Mn2FeGa, (110) film, about 8 Å thick, with Al for the outermost Ga by PBEsol+DMFT -> theoretical bandgap 0.00 eV